Simulation summary

[r2SCAN] FeCr2SeS3 [Imm2]: volume per atom = 18.4 Å³ per atom
[r2SCAN] orthorhombic LaZr4N6 [Cmcm]: volume per atom = 13.3 Å³ per atom
[r2SCAN+U] monoclinic AgCoTeO6 [Cc]: volume per atom = 11.6 Å³ per atom
[r2SCAN] cubic ordered Rb0.875Na0.125Si [Pa-3]: volume per atom = 34.9 Å³ per atom
[r2SCAN] orthorhombic Ir2Cu3Zn3 [Pmmm]: volume per atom = 12.9 Å³ per atom
[r2SCAN+rVV10] monoclinic LiZn2GaCl6 [C2/c]: volume per atom = 25.0 Å³ per atom
[r2SCAN] monoclinic CmP5 [P2_1/m]: volume per atom = 21.0 Å³ per atom
[r2SCAN] orthorhombic CaAuGa2Al [Imm2]: volume per atom = 19.6 Å³ per atom
[r2SCAN+rVV10] BaPuCl4 [C2/c]: volume per atom = 28.6 Å³ per atom
[r2SCAN] tetragonal Sr2CuAgN [P4/mmm]: volume per atom = 21.8 Å³ per atom
[r2SCAN] La3Mg [I4/mmm]: volume per atom = 33.4 Å³ per atom
[r2SCAN+rVV10] Ba5Cu2S6 [Pbam]: volume per atom = 28.3 Å³ per atom